Computed values

We ran r2SCAN+rVV10 on Cd4TeSe3 (Pmm2, no. 25) (at 300 K) and found that its phononic part of the thermal conductivity for heat flow along the crystallographic a axis is 3.9 W/mK, its b-axis lattice thermal conductivity is 3.5 W/mK and its κph ∥ c is 3.7 W/mK.